Calculated properties

crystal & case & theory & remark & result \\
\hline
O vacancy with added 2 H near the interface of orthorhombic Hf0.5Zr0.5O2(100) on amorphous SiO2 & 0.3 Å from interface 1, on the orthorhombic Hf0.5Zr0.5O2 side & HSE06 & one site in one model; the passivant doesn't stay bonded at the defect; this method missed its lab check & a_iso (91Zr, atom with the most spin, q = +3) 23.6 MHz \\
an O vacancy near the interface of monoclinic ZrO2(001) on amorphous SiO2 & 5.9 Å into the monoclinic ZrO2 from interface 1, at a site bonded to 3 Zr & HSE06 & one site in one model; this method missed its lab check & a_iso (91Zr, atom with the most spin, q = -1) 13.6 MHz \\